Computed values

MACE-MPA-0 (machine-learned potential) gives KAuP$_2$ (Cm) a bulk modulus K of 31 GPa.
BEEF-vdW gives Cs$_2$CdSnCl$_6$ (Fm$\bar{3}$m) a bulk modulus K of 25 GPa.
PBEsol gives VRuIr$_6$ (P4/mmm) a bulk modulus K of 365 GPa.
HSE06 gives TiRh$_5$ (Cmmm) a bulk modulus K of 268 GPa.
SevenNet-l3i5 (machine-learned potential) gives AuCuGa$_2$Se$_4$ (I$\bar{4}$) a bulk modulus K of 57 GPa.
HSE06 predicts that Pd$_5$Sn (C2/m) has a bulk modulus K of 169 GPa.
PBEsol predicts that BeZn$_2$S$_3$ (Imm2) has a bulk modulus K of 84 GPa.
PET-OMAD-S (machine-learned potential) predicts that ordered Sn$_{0.1}$Si$_{0.9}$ (Imm2) has a bulk modulus K of 81 GPa.
HSE06 gives PdCo$_2$InSb (P3m1) a bulk modulus K of 136 GPa.
PET-OMAD-S (machine-learned potential) gives KLiCdSe$_2$ (I$\bar{4}$m2) a bulk modulus K of 24 GPa.
LDA gives Ni$_4$Al$_3$Ge (Im$\bar{3}$m) a bulk modulus K of 188 GPa.
PET-OMat-S (machine-learned potential) predicts that Ta$_2$NbN$_3$ (P$\bar{6}$2c) has a bulk modulus K of 303 GPa.